Simulation summary

## NbPdZn2 [Fm-3m, #225], wavelength: 633, thickness: 10
r2SCAN results
CIELAB chroma: 10
fraction of incident solar radiation absorbed by a flat surface: 50 %
visible light transmittance of a film 10 nm thick: 23 %
bandwidth of hyperbolic dispersion: 0.00 eV
difference in %R between polarizations (λ = 633 nm): 0 points
average 400–700 nm optical absorption per particle volume for a small spherical nanoparticle in water: 16.0 μm² per μm³

## Sr2GaSn [Amm2, #38], wavelength: 633, thickness: 10
r2SCAN results
CIELAB chroma: 2
fraction of incident solar radiation absorbed by a flat surface: 56 %
visible light transmittance of a film 10 nm thick: 28 %
bandwidth of hyperbolic dispersion: 0.36 eV
difference in %R between polarizations (λ = 633 nm): 26 points

## Tl2ScSe2 [R-3m, #166], wavelength: 633, thickness: 10
PBE results
CIELAB chroma: 2
fraction of incident solar radiation absorbed by a flat surface: 58 %
visible light transmittance of a 10 nm thick film: 30 %
bandwidth of hyperbolic dispersion: 0.21 eV

## Ca3Cd2 [P4/mbm, #127], wavelength: 633, thickness: 10
PBE results
CIELAB chroma: 9
fraction of incident solar radiation absorbed by a flat surface: 24 %
visible light transmittance of a film 10 nm thick: 59 %
bandwidth of hyperbolic dispersion: 0.00 eV
difference in %R between polarizations (λ = 633 nm): 1 points

## TcRu2RhB6 [P-6m2, #187], wavelength: 633, thickness: 10
r2SCAN results
CIELAB chroma: 2
fraction of incident solar radiation absorbed by a flat surface: 52 %
visible light transmittance of a film 10 nm thick: 27 %
bandwidth of hyperbolic dispersion: 0.00 eV
difference in %R between polarizations (λ = 633 nm): 2 points

## CaYPd [Pnma, #62], wavelength: 633, thickness: 10
PBE results
CIELAB chroma: 13
fraction of incident solar radiation absorbed by a flat surface: 45 %
visible light transmittance of a film 10 nm thick: 42 %
bandwidth of hyperbolic dispersion: 0.00 eV
difference in %R between polarizations (λ = 633 nm): 17 points

## Nb5Mo4Pd [P4/mmm, #123], wavelength: 633, thickness: 10
r2SCAN results
CIELAB chroma: 5
fraction of incident solar radiation absorbed by a flat surface: 33 %
visible light transmittance of a film 10 nm thick: 17 %
bandwidth of hyperbolic dispersion: 0.00 eV
difference in %R between polarizations (λ = 633 nm): 3 points
average 400–700 nm optical absorption per particle volume for a small spherical nanoparticle in water: 11.2 μm² per μm³

## YPdIn2 [Cmcm], wavelength: 633, thickness: 10
PBEsol results
CIELAB chroma: 2
fraction of incident solar radiation absorbed by a flat surface: 43 %
visible light transmittance of a film 10 nm thick: 25 %
bandwidth of hyperbolic dispersion: 0.00 eV
difference in %R between polarizations (λ = 633 nm): 11 points
average 400–700 nm optical absorption per particle volume for a small spherical nanoparticle in water: 17.1 μm² per μm³

## LaOs2Si2 [I4/mmm], wavelength: 633, thickness: 10
r2SCAN results
CIELAB chroma: 4
fraction of incident solar radiation absorbed by a flat surface: 52 %
visible light transmittance of a film 10 nm thick: 38 %
bandwidth of hyperbolic dispersion: 0.00 eV
difference in %R between polarizations (λ = 633 nm): 7 points

## Pd6Tl2B [Fm-3m, #225], wavelength: 633, thickness: 10
PBEsol results
CIELAB chroma: 10
fraction of incident solar radiation absorbed by a flat surface: 37 %
visible light transmittance of a film 10 nm thick: 29 %
bandwidth of hyperbolic dispersion: 0.00 eV
difference in %R between polarizations (λ = 633 nm): 0 points

## LiNiGe [P4/nmm, #129], wavelength: 633, thickness: 10
r2SCAN results
CIELAB chroma: 18
fraction of incident solar radiation absorbed by a flat surface: 42 %
visible light transmittance of a 10 nm thick film: 38 %
bandwidth of hyperbolic dispersion: 0.31 eV

## YRu2P2 [I4/mmm, #139], wavelength: 633, thickness: 10
PBEsol results
CIELAB chroma: 4
fraction of incident solar radiation absorbed by a flat surface: 48 %
visible light transmittance of a 10 nm thick film: 30 %
bandwidth of hyperbolic dispersion: 0.00 eV